Computed values

formula	symmetry	method	compression modulus [GPa]
TaGe	No. 198	r2SCAN meta-GGA	188